First-principles data

AgAl3As2Se2 (P-4m2, tetragonal) / r2SCAN / elastic constant C13: 52.33 GPa / elastic constant C33: 95.53 GPa / elastic constant C44: 28.89 GPa / isotropic Poisson ratio (VRH): 0.319 / longitudinal sound speed in the polycrystalline material: 4.886 km/s / S-wave velocity of the polycrystalline material: 2.521 km/s